Within PBE0-D3(BJ)//ωB97X-D3(BJ), the loss of C₂H₄ from TiF₄(C₂H₄) to give TiF₄ in the gas phase (remark: not checked against measurements) is found to have a bond dissociation energy at 0 K of 0.14 eV. Within RPBE//r2SCAN+rVV10, the reaction Al(CH3)3(g) → Al(CH3)2* + CH3* (dissociative adsorption; Al(CH3)2 goes to the P atom and CH3 to the Ga atom) at two bonded surface atoms (bare Ga and bare P) on clean (110) surface of GaP (cell area 1.25 nm²) (remark: not checked against measurements) is found to have an E_ads before reaction (negative = bound) of -0.07 eV and a final-state energy referenced to the separated reactants of -0.19 eV. Within HSE06, a zinc dopant on an arsenic site (Zn_As) in As₂Se₃ in C2/m, No. 12 (4i site, CN = 6 (Se), mean d = 2.68 Å) is found to have a dNN(Zn–Se) at q = -1 of 2.46 Å and a Zn dopant offset from the lattice site at q = -1 of 0.49 Å. Within a collision-limit estimate on ωB97M(2)//PBE0-D3(BJ), the gas-phase reaction Ni(allyl)(hfac) → Ni(allyl) + hfac (hfac: hexafluoroacetylacetonato) (remark: not checked against measurements) is found to have a log₁₀ of the upper-bound high-pressure-limit rate coefficient in s⁻¹ at 200 °C of -37.7, a log₁₀ of the upper-bound high-pressure-limit rate coefficient in s⁻¹ at 300 °C of -27.4 and a log₁₀ of the upper-bound high-pressure-limit rate coefficient in s⁻¹ at 400 °C of -20.1. Within DD-PBE0, N on O's site in amorphous Ga-Zn oxide (Ga:Zn = 1:1) (at an O site originally bonded to Ga at 1.84 Å, Ga at 1.89 Å, Zn at 1.91 Å) (remark: a learned potential made the glass; not checked against measurements, and a related check on crystals missed; one site in one model) is found to have a reaction energy ΔE for V_O (charge 0) + ½N₂ → filled site (charge -1) with EF at the conduction band minimum (negative if favourable) of -1.16 eV and a reaction energy ΔE for V_O (charge +2) + ½N₂ → filled site (charge -1) with EF at the conduction band minimum (negative if favourable) of -3.59 eV. Within PW6B95-D3(BJ)//ωB97X-D3(BJ), the gas-phase ligand exchange Ti(CH3)Cl3 + BH3 → TiH(CH3)Cl2 + BH2Cl (remark: not checked against measurements) is found to have a ΔHr(T = 298 K) of 90.8 kJ mol⁻¹. Within transition-state theory on r2SCAN+rVV10 with PBEsol's prefactor, a single rhodium adatom at an A-type step, with its square microfacet, on Ru(0001) (remark: this method missed its lab check on barriers; the slab's magnetism may be an artefact; the prefactor is assumed, and may be tenfold off) is found to have an exchange rate per path for step descent at 25 °C of 43 s⁻¹, an exchange rate per path for step descent at 100 °C of 6700 s⁻¹, an exchange rate per path for step descent at 250 °C of 2.1e+06 s⁻¹ and an exchange rate per path for step descent at 400 °C of 5.1e+07 s⁻¹. Within r2SCAN+rVV10, t-HfO₂:Bi (P42/nmc) with 12.5% Bi on the cation sublattice and 3.12% charge-compensating V_O on the O sublattice (fully relaxed, single Hf₂₈Bi₄O₆₂ SQS) (remark: the tetragonal cell is distorted, and is tetragonal only on average) is found to have a mass per unit volume of 10.436 g/cm³ and an ω_eff of the polar phonons of 235 cm^-1. Gd/Ta co-doped tetragonal HfO₂ (P42/nmc) with 12.5% Gd and 12.5% Ta on the cation sites (fully relaxed, single Hf₂₄Gd₄Ta₄O₆₄ SQS) was studied in PBEsol (remark: the same calculation in r2SCAN+rVV10 missed its lab check), where its energy relative to the polar orthorhombic Pca2_1 phase equals 10.3 meV per formula unit. Within DD-PBE0, substitutional Cl at the O site in a-InGaZnO with In:Ga:Zn = 1:1:2 (replacing O that had bonds to Zn (1.98 and 2.13 Å) and In (2.11 and 2.21 Å), n-type limit (EF at CBM), ½Cl₂ and ½O₂ reservoirs) (remark: a learned potential made the glass; not checked against measurements; one site in one model) is found to have a ΔEf (charge +1) of 2.26 eV and a ΔEf (charge -1) of 4.33 eV. Within transition-state theory on optB88-vdW//r2SCAN+rVV10, the reaction O-H* + MoCl5 → O-MoCl4* + HCl at a full inhibitor layer of benzenethiol (bound by PhSH + OH* → C6H5S* + H2O; 2.7 per nm²), less one molecule per cell, on OH-terminated amorphous Al₂O₃ (7.2 OH nm⁻²) (A = 1.11 nm², P = 10 Pa) (remark: not checked against measurements; one patch of a glass that a learned potential made; the slab has a lower form; with estimated vibrations) is found to have a log10 of the surface reaction rate constant relative to the adsorbed state, k in s⁻¹, T = 400 °C of 2.2. A gallium dopant on an yttrium site (Ga_Y) in YAl₃N₄ in Cm, No. 8 (ordered alloy) was studied in DD-RSH-CAM, where its minimum stable charge state equals 0.00 e. Within HSE06 ΔSCF, an O atom (bonded to 2 Al at 1.75 to 2.05 Å and 1 Zr at 2.00 Å; 2.5 Å from the defect's centre; 0.5 Å into the amorphous Al2O3 from the interface) at an O vacancy (charge 0; 0.6 Å into the amorphous ZrO2 from the interface) in a stack of amorphous ZrO₂ on an amorphous Al₂O₃ substrate (remark: atoms' shifts narrowly missed their lab check; one small model of the interface; includes this model's interface dipole) is found to have an O 1s chemical shift from the average binding energy in the bulk-like region of the amorphous ZrO₂ in the absence of the defect of 0.87 eV. a single Cu adatom on a pseudomorphic Zn overlayer two atomic layers thick on Cu(111) was studied in r2SCAN+rVV10 (remark: not checked against measurements; the adatom is metastable, as it's lower once it enters or rearranges the surface; the added element's arrangement is assumed), where its lowest hopping diffusion barrier equals 0.037 eV. an isolated pair of neutral Si and Co atoms (lowest electronic state found, relative to the separate atoms) was studied in scalar-relativistic CCSD(T) (remark: not checked against measurements), where its interaction energy at a separation of 0.5 Å equals 752.1 eV, its interaction energy at a separation of 0.6 Å equals 434.2 eV, its interaction energy at a separation of 0.7 Å equals 259.8 eV, its interaction energy at a separation of 0.8 Å equals 151.9 eV, its interaction energy at a separation of 0.9 Å equals 88.88 eV and its interaction energy at a separation of 1 Å equals 52.58 eV. the gas-phase oxidative-addition pathway from Pt(CH₃)₂ + N₂H₄ to Pt(CH₃)₂(NH₂)₂ was studied in CCSD(T)//ωB97X-D3(BJ) (remark: the same calculation in ωB97M-V missed its lab check on transition metals' reaction enthalpies), where its ΔHr(T = 298 K) equals -135.4 kJ mol⁻¹.